Calculated properties

formula; symmetry; system; theory; remark; result
Al5CuTa2; No. 123; -; PET-OMAD-S (machine-learned potential); -; K_0 126 GPa
K3As (tripotassium arsenide); No. 194; -; GLLB-SC; -; computed minimum vertical band gap 2.165 eV
Ga2Zn4ZrSc; No. 187; -; r²SCAN; -; heat of formation -0.3 eV/atom
AlSiTe3; No. 162; -; r²SCAN+rVV10; without LO-TO splitting; highest Γ-point phonon frequency 508 cm⁻¹
spinel Ti2MgO4; -; +3% biaxial strain in the (110) plane, other dimensions held; r²SCAN; -; "nearest-neighbor distance averaged over all atoms 2.027 angstrom; min. O–1NN distance 2.005 angstrom; largest O–ligand distance in the first coordination shell 2.087 angstrom"
Sc3RhGa2; P4/mmm; -; PET-OMat-S (machine-learned potential); doubtful: it relaxed to a cell whose proportions differ from the given one's by over 8%; min. optical phonon freq. at Γ (imag. as negative) 89.67 cm⁻¹
AlSn3Cu2; Fmm2; -; PBEsol; -; K_0 81 GPa
SnHf2; No. 194; -; r²SCAN; -; "density 12.35 g cm⁻³; nearest-neighbor distance averaged over all atoms 2.909 angstrom; unit-cell parameter a 4.998 angstrom; c-axis length 5.912 angstrom; mean first-shell distance ⟨R⟩ for the Hf site 3.153 angstrom"